With SevenNet-l3i5 (machine-learned potential), we obtain for LaLuAl2O6 (space group R32) an atomic volume of 11 Å³/atom. Calculations on PdNiIn4 (space group P4/mmm) with DFT (LDA) yield an average DOS within approximately ±0.2 eV of the Fermi level of 0.447 states/eV per atom.